Computed values

Pd at the Σ9 (114)[1-10] symmetric tilt grain boundary in fcc Cu, one solute atom per 1.08 nm² by GGA-PBEsol (remark: the same calculation in r2SCAN missed its lab check) -> segregation energy from a substitutional site in bulk Cu (negative if bound) (most stable site) -0.32 eV